Computed values

[HSE06] VBO4 [I41/amd]: calculated smallest direct gap = 2.43 eV
[HSE06] orthorhombic ZnGe8S [Imm2]: calculated smallest direct gap = 0.82 eV
[HSE06] rhombohedral calcium metagermanate [R-3]: calculated smallest direct gap = 6.11 eV, calculated band gap with SOC = 5.74 eV
[r2SCAN+DMFT at 600 K with a fixed double counting] Fe12GaSi3 [R-3m]: light transmittance τ_v (metal film, thickness 10 nm, DMFT) = 24 %, paramagnetic gap from the DMFT optics calculation = 0.0 eV, DMFT optical spectral weight below 0.5 eV relative to band theory = 102 %, DMFT absorption coefficient at 5000 nm = 21.0 per μm, reflectivity at 5000 nm (DMFT) = 79 %, flat-surface solar absorptivity calculated by DMFT = 39 %
[r²SCAN] orthorhombic Ca4MgS5 [Immm]: density ρ = 2.60 g/cc, ΔE vs. competing phases = 28 meV atom⁻¹, cohesive energy = 4.76 eV atom⁻¹
[r²SCAN] orthorhombic Y2HfO2N2 [Pbam]: average volume per atom = 13.2 A^3/atom
[r2SCAN+D4] monoclinic BiAsO2S [P2_1/c]: average volume per atom = 18.5 A^3/atom
[r²SCAN] orthorhombic ZnInSbTe(100) [Pca2_1]: surface energy per unit area = 0.34 J m⁻²
[HSE06] tetragonal LaZnPO [P4/nmm]: calculated smallest direct gap = 1.41 eV, calculated band gap with SOC = 1.37 eV [experiment: band gap 1.5 eV (approximate)]
[r2SCAN+rVV10] hexagonal Ba3CaTe2S3(10-10) [P6_3/m]: ionization energy = 3.88 eV
[r²SCAN] orthorhombic Cs3YBi2 [Ibam], temperature: 300: κ_L along the highest-κ direction at room temperature (r2SCAN, BTE) = 0.60 W/(m K), direction-averaged phonon thermal conductivity of the isotopically pure crystal at room temperature from the Boltzmann transport equation with r2SCAN = 0.41 W/(m K), Γ_4ph/Γ_total of heat-carrying phonons at room temperature (r2SCAN, BTE) = 13.6 %, κ-weighted median phonon MFP (r2SCAN, BTE, 300 K) = 9.3 nm, κ_L along a at room temperature (BTE, r2SCAN) = 0.33 W/(m K), κ_ph(300 K) parallel to b from the Peierls–Boltzmann equation at the r²SCAN level = 0.29 W/(m K)
[strained cells' levels (r2SCAN, without spin-orbit coupling)] half-Heusler ScPtSb: hole deformation potential Ξ_h = 1.9 eV